Computed values

We ran r2SCAN on interstitial O at the Σ5 (210)[001] symmetric tilt grain boundary in fcc Cu (one O atom per 0.14 nm² of boundary, pulled along its normal at 0 K with the lateral lattice held, 30-site bicrystal 3.6 Å across at its narrowest with boundaries 12 Å apart, strain counted from the clean bicrystal's length) and found that its distance between the Cu-O neighbours that the load stretches most (at 0% strain) is 2.06 Å and its radius of the largest empty sphere between nuclei at 0% strain is 1.8 Å.